| compound | case | theory | remark | result |
|---|---|---|---|---|
| amorphous Ga-Zn oxide (Ga:Zn = 2:1) | O atom (bonded to 2 Ga and 1 Zn; 2.81 Å from the defect) at an O vacancy (charge +2; the missing O was bonded to 3 Ga and 1 Zn; nearest metals Ga at 2.4 Å, Ga at 2.4 Å, Ga at 2.5 Å, Zn at 2.7 Å and Zn at 3.0 Å) | DFT-r2SCAN | such values missed their lab check; a learned potential made the glass; includes a lasting rearrangement of the glass | oxygen-17 quadrupolar coupling C_Q -5.42 MHz; asymmetry ηQ of the quadrupole coupling tensor 0.67 |
| amorphous indium-gallium oxide (2:1 In:Ga) | O atom (bonded to 2 In and 2 Ga; 3.65 Å from the defect) at an O vacancy with one H 2.8 Å away (charge -1; as H on metal; the missing O was bonded to 2 In and 2 Ga; the metals nearest to the vacant site are In at 1.8 Å, Ga at 1.9 Å, In at 2.2 Å, Ga at 2.5 Å and Ga at 3.6 Å) | HSE06 on r2SCAN geometries | such values missed their lab check; a learned potential made the glass; metals trap two of the electrons, and in HSE06 such forms are almost never as stable as charge +1; includes a lasting rearrangement of the glass | oxygen-17 quadrupolar coupling C_Q 3.83 MHz |
| amorphous In-Ga-Zn oxide (In:Ga:Zn = 1:4:1) | O atom (bonded to 2 Ga and 1 Zn at 1.83 to 1.98 Å), defect-free, quenched sample 6 | DFT-r2SCAN | such values missed their lab check; a learned potential made the glass | oxygen-17 quadrupolar coupling C_Q 5.92 MHz; asymmetry ηQ of the quadrupole coupling tensor 0.45 |
| Ga2O3 with an amorphous structure | O atom (bonded to 3 Ga at 1.84 to 2.01 Å), pristine, quenched model 6 | DFT-r2SCAN | such values missed their lab check; a learned potential made the glass | oxygen-17 quadrupolar coupling C_Q 6.08 MHz; asymmetry ηQ of the quadrupole coupling tensor 0.17 |